r²SCAN gives silver zinc phosphate (space group P2_1/c) a 1D u_rms(Ag) at 298 K of 0.137 Å, a 1D u_rms(Zn) at 298 K of 0.103 Å, a 1D u_rms(P) at 298 K of 0.095 Å and a 1D u_rms(O) at 298 K of 0.127 Å.
r²SCAN gives hcp nickel (space group P6_3/mmc) a 1D u_rms(Ni) at 298 K of 0.069 Å.
r2SCAN+U gives orthorhombic CaVO3 (space group Pnma) a 1D u_rms(Ca) at 298 K of 0.085 Å, a 1D u_rms(V) at 298 K of 0.060 Å and a 1D u_rms(O) at 298 K of 0.079 Å.
r²SCAN gives Ta3Al3C (space group Fd-3m) a 1D u_rms(Ta) at 298 K of 0.056 Å, a 1D u_rms(Al) at 298 K of 0.068 Å and a 1D u_rms(C) at 298 K of 0.061 Å.
r2SCAN+rVV10 predicts that CdAlBiTe (space group R3m) has a 1D u_rms(Cd) at 298 K of 0.154 Å, a 1D u_rms(Al) at 298 K of 0.126 Å, a 1D u_rms(Bi) at 298 K of 0.120 Å and a 1D u_rms(Te) at 298 K of 0.128 Å.
r²SCAN predicts that InGa2CrS6 (space group C2/c) has a 1D u_rms(In) at 298 K of 0.100 Å, a 1D u_rms(Ga) at 298 K of 0.091 Å, a 1D u_rms(Cr) at 298 K of 0.078 Å and a 1D u_rms(S) at 298 K of 0.105 Å.
r²SCAN predicts that Ca2GaIrO6 (space group P2_1/c) has a 1D u_rms(Ca) at 298 K of 0.080 Å, a 1D u_rms(Ga) at 298 K of 0.063 Å, a 1D u_rms(Ir) at 298 K of 0.050 Å and a 1D u_rms(O) at 298 K of 0.079 Å.
r2SCAN+rVV10 gives Ba2AsP (space group Cm) a 1D u_rms(Ba) at 298 K of 0.112 Å, a 1D u_rms(As) at 298 K of 0.112 Å and a 1D u_rms(P) at 298 K of 0.116 Å.
r²SCAN gives BeZnSn2As4 (space group I-4) a 1D u_rms(Be) at 298 K of 0.103 Å, a 1D u_rms(Zn) at 298 K of 0.105 Å, a 1D u_rms(Sn) at 298 K of 0.092 Å and a 1D u_rms(As) at 298 K of 0.090 Å.
r²SCAN predicts that B2 NdTl has a 1D u_rms(Nd) at 298 K of 0.122 Å and a 1D u_rms(Tl) at 298 K of 0.136 Å.
r²SCAN gives Ge3SiO8 (space group P3_221) a 1D u_rms(Ge) at 298 K of 0.082 Å, a 1D u_rms(Si) at 298 K of 0.081 Å and a 1D u_rms(O) at 298 K of 0.109 Å.
r²SCAN gives BaPdSi3 (space group I4mm) a 1D u_rms(Ba) at 298 K of 0.081 Å, a 1D u_rms(Pd) at 298 K of 0.079 Å and a 1D u_rms(Si) at 298 K of 0.094 Å.
r²SCAN predicts that TbScGe (space group I4/mmm) has a 1D u_rms(Tb) at 298 K of 0.082 Å, a 1D u_rms(Sc) at 298 K of 0.091 Å and a 1D u_rms(Ge) at 298 K of 0.081 Å.
r²SCAN predicts that FeTiTe (space group F-43m) has a 1D u_rms(Fe) at 298 K of 0.061 Å, a 1D u_rms(Ti) at 298 K of 0.066 Å and a 1D u_rms(Te) at 298 K of 0.059 Å.
r²SCAN gives weberite-type Gd3NbO7 (space group C222_1) a 1D u_rms(Gd) at 298 K of 0.072 Å, a 1D u_rms(Nb) at 298 K of 0.064 Å and a 1D u_rms(O) at 298 K of 0.093 Å.
r²SCAN predicts that KZn4Sb3O12 (space group R3) has a 1D u_rms(K) at 298 K of 0.129 Å, a 1D u_rms(Zn) at 298 K of 0.080 Å, a 1D u_rms(Sb) at 298 K of 0.061 Å and a 1D u_rms(O) at 298 K of 0.082 Å.